crystal & case & functional & remark & result \\
\hline
non-crystalline In–Ga–Zn oxide with [In]:[Ga]:[Zn] = 4:1:1 & In atom (bonded to 6 O; 2.38 Å from the defect) at interstitial H (charge -1; as a hydroxyl; nearest metals In at 2.4 Å, In at 2.5 Å, In at 2.8 Å, In at 2.9 Å and In at 2.9 Å) & LAK on r2SCAN geometries & such values missed their lab check, which had only other elements; a learned potential made the glass; it may ionize in a larger cell; metals trap two of the electrons, and in HSE06 such forms are almost never as stable as charge +1; includes a lasting rearrangement of the glass & quadrupole coupling C_Q of ¹¹⁵In 115 MHz \\
non-crystalline In$_2$O$_3$ & In atom (bonded to 5 O; to 6 O without the defect; 2.41 Å from the defect) at an O vacancy (charge +2; the missing O was bonded to 4 In; nearest metals In at 2.2 Å, In at 2.4 Å, In at 2.4 Å, In at 2.7 Å and In at 4.0 Å) & DFT (r2SCAN) & such values missed their lab check, which had only other elements; a learned potential made the glass; the sign means little, as η is near 1 & quadrupole coupling C_Q of ¹¹⁵In -197 MHz; field-gradient asymmetry η 0.91 \\